Simulation summary

Crystal & Case & Functional & Remark & Result \\
\hline
MoF6 adsorbed on Si-terminated tetragonal MoSi2(112) precovered with 7.3 H per nm² & 1.24 nm² cell & rev-vdW-DF2 & this method missed its lab check on clean surfaces; the surface itself rearranges; the layer rearranges into a higher form than its reference, and a lower one may exist; a ligand has nearly left the adsorbed molecule & adsorbate binding energy (negative = attractive) -1.71 eV; shift in adsorption energy vs. the clean surface (positive if weaker) 0.75 eV \\
amorphous-phase Ga$_{2}$O$_{3}$ & O atom (bonded to 3 Ga; 3.77 Å from the defect) at interstitial H (charge -1; as H on metal; nearest metals Ga at 1.6 Å, Ga at 2.3 Å, Ga at 2.6 Å, Ga at 2.7 Å and Ga at 3.1 Å) & r²SCAN & not checked against measurements; a learned potential made the glass; usually not the lowest form at this charge; includes a lasting rearrangement of the glass; without the cell's charged background, about 0.2 eV higher per unit of positive charge; with the core hole its sign may differ & O 1s XPS binding energy shift (initial-state approximation) referenced to the mean of all O sites in the defect-free film 0.28 eV; initial-state contribution to the O 1s binding energy shift, referenced to the same atom with no defect present 0.15 eV \\
a-Si$_{3}$N$_{4}$ surface bearing 4.3 NH$_{2}$ groups and 4.3 NH groups per nm² & reaction [C2H3O2]* + Ru(cymene)(chd) → [C2H3O2]Ru(cymene)* + chd (Ru(cymene)(chd) = (1,3-cyclohexadiene)(p-cymene)ruthenium) at a full inhibitor layer of acetic acid (bound by AcOH + NH2* → C2H3O2* + NH3; 4.3 per nm²), A = 1.16 nm², P = 10 Pa & transition-state theory on HSE06-D3(BJ)//r2SCAN+rVV10 & not checked against measurements; from a constrained structure, not a true saddle; its edge-sharing tetrahedra may be unusually reactive; one patch of a glass that a learned potential made; the slab has a lower form; the true top may be higher; with estimated vibrations & log10 of the net rate per site in s⁻¹ at 150 °C, ignoring competing reactions -33.0; log10 of the net rate per site in s⁻¹ at 250 °C, ignoring competing reactions -26.8; log10 of the net rate per site in s⁻¹ at 350 °C, ignoring competing reactions -22.6 \\
gaseous SOCl & name: chlorooxosulfur & ωB97M-V//ωB97X-D3(BJ) & not checked against measurements; a ground state's spin is unsure; spin-contaminated & negative-ion vertical detachment energy 4.17 eV \\
wz-GaN with a cation-site Gd concentration of 8.33% & (0001) layer under equibiaxial strain of +1%, one Ga$_{44}$Gd$_{4}$N$_{48}$ special quasi-random cell, domain-wall-free polarity inversion through the h-BN-like layered structure & r²SCAN & the same calculation in r2SCAN+rVV10 missed its lab check; real films switch at far lower fields & intrinsic coercive field for forward switching, from the steepest slope of the energy path 38.4 MV/cm; intrinsic coercive field for backward switching, from the steepest slope of the energy path 38.3 MV/cm \\
vitreous Al$_{2}$SiO$_{5}$ & one H2O molecule, at the transition state in one cell's bottleneck window, ringed by 6 aluminum, 3 silicon and 9 oxygen atoms, centered 1.45 Å from the nearest atom of the unperturbed matrix, closest approach 1.65 Å between hydrogen and oxygen & r2SCAN+rVV10 & a learned potential made the glass; bonds of the glass change; for the intact gas, which may also react with the glass; one of the path's saddles is unconfirmed, so the barrier may be too low; a lower path may be missing & ω$_{harm}$ of the guest (7th highest mode, fixed host) 550 cm-1; ω$_{harm}$ of the guest (8th highest mode, fixed host) 300 cm-1 \\
Co(0001) (clean surface) & inhibitor layer of 3-hexyne (bound by hexyne → C6H9* + ½ H2), cell footprint 1.47 nm² & optB88-vdW//r2SCAN+rVV10 & r2SCAN+rVV10 missed its lab check on layers' densities and losses & differential adsorption reaction energy per molecule, 0 → 0.7 molecules/nm² (negative = exothermic) -2.21 eV; differential adsorption reaction energy per molecule, 0.7 → 1.4 molecules/nm² (negative = exothermic) -2.23 eV; differential adsorption reaction energy per molecule, 1.4 → 2 molecules/nm² (negative = exothermic) -2.28 eV; differential adsorption reaction energy per molecule, 2 → 2.7 molecules/nm² (negative = exothermic) -1.81 eV; differential adsorption reaction energy per molecule, 2.7 → 3.4 molecules/nm² (negative = exothermic) -0.50 eV; differential adsorption reaction energy per molecule, 3.4 → 4.1 molecules/nm² (negative = exothermic) 0.59 eV \\
amorphous In-Ga-Zn oxide (In:Ga:Zn = 2:1:2) & O atom (bonded to 2 In, 1 Ga and 1 Zn at 1.93 to 2.28 Å), defect-free, quenched sample 2 & r²SCAN & such values missed their lab check; a learned potential made the glass; the sign means little, as η is near 1 & ¹⁷O quadrupolar coupling constant C_Q -2.28 MHz; EFG asymmetry parameter η 0.90 \\
CuCl$_{2}$ (001) surface & reaction Cu(N2H4)2* + 2 Cl* → Cu vacancy + CuCl2(N2H4)2(g) at a top Cu atom (originally bonded to 4 Cl), simulation cell with a 1.67 nm² cross-section parallel to the surface & r2SCAN+rVV10 & not checked against measurements; a lower magnetic state may exist; a state may be metastable & E$_{des}$(etch product) 2.89 eV \\
substitutional N at the O site in low-density amorphous InGaZnO$_{4}$ (ρ = 5.53 g/cm³) & original O-site coordination: 1 Ga + 3 In at 1.90, 2.25, 2.25 and 2.32 Å, respectively & DD-PBE0 & a learned potential made the glass; not checked against measurements, and a related check on crystals missed; a single hole may be bound too weakly; one site in one model & charge-state transition level (+/0) under the CBM 1.09 eV; charge-state transition level (0/-) under the CBM 1.33 eV; charge-state transition level (+/0) referenced to the VBM 2.55 eV; charge-state transition level (0/-) referenced to the VBM 2.31 eV \\
amorphous HfO$_{2}$ film surface with an areal OH density of 6.7/nm² & reaction C4H12NSi* + H2 → C4H13NSi + H* at a full inhibitor layer of bis(dimethylamino)dimethylsilane (bound by SiMe2(NMe2)2 + H* → SiC4H12N* + C2H7N; 1.7 per nm²), A = 1.19 nm², P = 10 Pa & transition-state theory on ωB97M-V//r2SCAN+rVV10 & r2SCAN+rVV10 missed its lab check on layers' densities and losses; from a constrained structure, not a true saddle; one patch of a glass that a learned potential made; with estimated vibrations & log k (base 10, k in s⁻¹) for the surface reaction from the adsorbed state at 250 °C -18.1 \\
the reaction WO(OH)* → WO* + OH* on Si-terminated tetragonal WSi2(112) & - & harmonic transition-state theory on RPBE//rev-vdW-DF2 & - & log10 k$_{f}$(200 °C) in s⁻¹ 9.2; log10 k$_{f}$(300 °C) in s⁻¹ 9.8; log10 k$_{f}$(400 °C) in s⁻¹ 10.2; log₁₀(k_−1/s⁻¹), reverse step, per site with θ = 1 for each reacting adsorbate, T = 300 °C 5.7 \\
corundum (Al$_{2}$O$_{3}$) & Hf$_{\mathrm{Al}}$ center & HSE & this method missed its lab check on levels & ZPL (h⁺ capture at q = 0) 6.76 eV; relaxation energy E$_{rel}$ (hole capture, initial charge 0) 1.06 eV; mean phonon energy of the q → q + 1 hole-capture transition with q = 0 90 meV; lower bound on the Huang–Rhys factor S for hole capture in charge state 0 11.8; classical barrier ΔE$_{b}$ for non-radiative hole capture in the 0 charge state 7.65 eV; free-to-bound emission peak (radiative hole capture, initial q = 0) 5.70 eV \\
Σ3 ATGB with boundary planes (771) and (113) and tilt axis [1-10] in cubic rock-salt MgO & - & GGA-PBEsol & from thin grains and few k-points, so it can be tenths of an eV off; the two grains' band edges are offset, which narrows the gap & topmost occupied level with respect to the bulk VBM 0.63 eV; lowest unoccupied state relative to the bulk CB minimum -1.03 eV \\
amorphous oxide of Ga and Zn in the atomic ratio 1:5 & O atom (bonded to 4 Zn at 1.89 to 2.06 Å), quenched sample no. 1, free of defects & HSE06 on r2SCAN geometries & such values missed their lab check; a learned potential made the glass & ¹⁷O quadrupolar coupling constant C_Q 4.87 MHz \\
Si–Si bond scission by OH⁻ in water for the silicon model cluster Si(SiH$_{3}$)F$_{2}$–SiH$_{3}$ & plus 3 explicit H2O, etchant conc. 1 M, proceeding associatively & ωB97M-V/SMD//B3LYP-D4 & this method missed its lab check & relative Gibbs energy of the pre-reactive complex (25 °C, separated reactants as zero) 26.8 kJ mol⁻¹; Gibbs free energy of the first transition state (Si-O bond formation and 2 H transfers) relative to the separated reactants at 25 °C 31.5 kJ mol⁻¹; Gibbs free energy of the first intermediate (adduct) relative to the separated reactants at 25 °C -56.8 kJ mol⁻¹; ΔG$_{TS2}$ (Si-Si breaking, T = 25 °C, relative to the free reactants) -13.4 kJ mol⁻¹; Gibbs energy of the 2nd intermediate with respect to the infinitely separated reactants at 25 °C (bond ruptured, new group attached to the centre) -23.5 kJ mol⁻¹; ΔG‡ of TS3 (step with 2 H transfers) with respect to the separated reactants at 25 °C -14.2 kJ mol⁻¹ \\